DFT results

When Y2IrSi3 in P6_3/mmc is calculated with r2SCAN meta-GGA, the calculated band gap with spin-orbit coupling is 0.00 eV.